Simulation summary

HSE06 hybrid DFT predicts that Rh7Ni2 (P-31m) has a formation energy of -0.1 eV/atom. SevenNet-l3i5 (machine-learned potential) predicts that ZnInSbSe (R3m) has a formation energy of -0.3 eV/atom.